Calculated properties

| Formula | Symmetry | System | Method | Result |
|---|---|---|---|---|
| Pd2Pt | I4/mmm | - | DFT (r2SCAN) | states at the Fermi level 1.36 per eV per atom |
| In3ZnZr12 | P4/mmm | - | DFT (r2SCAN) | shear modulus 52.8 GPa; Young's modulus 134 GPa; Poisson ratio 0.27; density 7.16 g/cm³; hydrostatic bulk modulus 99.0 GPa; universal anisotropy index 0.64 |
| RhOF | Pmmn | - | r²SCAN+rVV10 | mean Bader charge (Rh) 1.48 e; mean Bader charge (O) -0.88 e; mean Bader charge (F) -0.60 e |
| In5Sc | Cmmm | - | DFT (r2SCAN) | nearest neighbours (Sc–In) 3.13 Å; nearest neighbours (In–In) 3.14 Å |
| PdSrBa | P3m1 | - | r²SCAN+rVV10 | absorption of a small sphere in water (400 to 700 nm) 36 μm²/μm³; absorption of a small sphere in water (700 to 1350 nm) 9.6 μm²/μm³ |
| Tl4Sb2S5 | Cm | 121Sb Mössbauer spectrum | r²SCAN+rVV10 | mean isomer shift against InSb -3.06 mm/s |
| Ga3AuSc3 | Imm2 | - | DFT (r2SCAN) | formation energy -0.69 eV/atom |
| CuPtMg2 | P4/mmm | - | DFT (r2SCAN) | states at the Fermi level 0.33 per eV per atom |
| C16H13N3O | Pc | - | r²SCAN+rVV10 shifted to the HSE06 gap | onset of direct absorption at 1 per μm 3.46 eV; calculated onset above band gap 0.04 eV; onset of direct absorption at 10 per μm 3.70 eV; direct absorption at 589 nm 0.00 per μm; efficiency of an ideal solar cell 0.5 μm thick by direct absorption 1.4 % |
| KMgH3 (potassium magnesium hydride) | Pm-3m | - | DFT (r2SCAN) | distance to the next valence band 1.94 eV |
| TiSe2 (titanium(IV) selenide) | R-3m | - | r²SCAN+rVV10 | reflectance (450 nm) 27 %; reflectance (550 nm) 28 %; reflectance (633 nm) 46 %; reflectance (650 nm) 48 % |
| Ra2OCl2 | Ibam | - | r²SCAN+rVV10 | hole mass (along a) 2.4 m_e; hole mass (along c) 14 m_e |
| CdKSbCl6 | P312 | - | r²SCAN+rVV10 | distance to the next valence band 1.11 eV |
| AcNdK2Te4 | P2/m | - | r²SCAN+rVV10 shifted to the HSE06 gap | refractive index at long wavelengths 2.43; electronic permittivity 5.90; refractive index at 589 nm 2.71; birefringence at long wavelengths 0.149; birefringence at 589 nm 0.258; onset of direct absorption at 1 per μm 2.67 eV |
| GaPtCa | P63/mmc | - | DFT (r2SCAN) | electrons per atom (filled shells, Pt 5d) 9.2; band centre from the Fermi level (filled shells, Pt 5d) -3.29 eV; electrons per atom (filled shells, Ga 4s) 1.5; band centre from the Fermi level (filled shells, Ga 4s) -6.54 eV; electrons per atom (filled shells, Ga 4p) 2.4; band centre from the Fermi level (filled shells, Ga 4p) -2.80 eV |
| Zr2HfB6 | P6/mmm | - | DFT (r2SCAN) | interband ε2 (3 eV) 14; interband ε2 (5 eV) 8.1 |
| MnPd2Au6 | C2/m | - | DFT (r2SCAN) | calculated band gap 0.00 eV |
| Y2CoRu3 | R-3m | - | DFT (r2SCAN) | bulk modulus 155 GPa |
| LaAs3O9 | C2221 | - | DFT (r2SCAN) | hole mass (along b) 1.7 m_e; hole mass (along a) 2.9 m_e |
| Zn3Ag | Pmm2 | - | DFT (r2SCAN) | bulk modulus 101 GPa |
| Y8AsP4S3 | R-3m | - | DFT (r2SCAN) | calculated band gap 0.00 eV |
| Rh3La3Te4 | I-43d | - | DFT (r2SCAN) | interband ε2 (0.5 eV) 25; interband ε2 (0.75 eV) 11; interband ε2 (1 eV) 1.8; interband ε2 (1.25 eV) 6.8; interband ε2 (1.5 eV) 3.9; interband ε2 (2 eV) 16 |
| MgPtIn4 | Cmcm | - | DFT (r2SCAN) | mean Bader charge (Mg) 1.53 e; mean Bader charge (Pt) -1.83 e; mean Bader charge (In) 0.08 e |
| Ru5CrSc2B2 | P4/mbm | - | DFT (r2SCAN) | interband ε2 (0.5 eV) 44; interband ε2 (0.75 eV) 45; interband ε2 (1 eV) 40; interband ε2 (1.25 eV) 33; interband ε2 (1.5 eV) 40; interband ε2 (2 eV) 33 |
| La2MgPd4As3 | P-4m2 | - | DFT (r2SCAN) | volume 19.8 Å³/atom |
| Rb2CuAs | Cmcm | - | r²SCAN+rVV10 | nearest neighbours (Cu–As) 2.32 Å; nearest neighbours (Rb–Rb) 3.51 Å |
| InAgHf | Pmmn | - | DFT (r2SCAN) | formation energy -0.13 eV/atom |
| InPt2Y2 | P4/mbm | - | DFT (r2SCAN) | bulk modulus 107 GPa |
| SnY4Sb2Se | P2/m | 119Sn Mössbauer spectrum | r²SCAN+rVV10 | isomer shift against CaSnO3 or SnO2 (Sn) 1.92 mm/s; quadrupole splitting (Sn) 0.20 mm/s; field gradient Vzz (Sn) -2.22 ×10²¹ V/m²; field gradient's asymmetry (Sn) 0.83 |
| ErRh3Si2 | Imma | - | DFT (r2SCAN) | absorption of a small sphere in water (400 to 700 nm) 16 μm²/μm³; absorption of a small sphere in water (700 to 1350 nm) 5.0 μm²/μm³ |
| ordered Mg0.5Zn0.5Rh3 | C2/m | - | DFT (r2SCAN) | width of hyperbolic range 0.00 eV; mean interband ε2 from 800 to 2500 nm 70 |
| Pd4La2Ge3P | P-4m2 | - | DFT (r2SCAN) | electrons per atom (filled shells, La 5d) 2.1; band centre from the Fermi level (filled shells, La 5d) -2.64 eV; electrons per atom (filled shells, La 4f) 0.2; band centre from the Fermi level (filled shells, La 4f) -2.01 eV; electrons per atom (filled shells, Pd 4d) 9.2; band centre from the Fermi level (filled shells, Pd 4d) -3.68 eV |